First-principles data

Q: What does DFT-PBE give for Ge3Sn3N8 (space group P-6)?
A: The mean atomic volume is 15 Å³/atom.

Task: estimate the DFT (LDA) result for Sn2Ge5Pb (space group R3m).
Answer: mean atomic volume 26 Å³/atom